First-principles data

When MgFe3Ni4Sb4 (P-43m) is calculated with r²SCAN, the net magnetic moment is 0.0 μB per atom.